PtSi2P2 (No. 4) | r2SCAN+rVV10 | E_form -0.47 eV atom⁻¹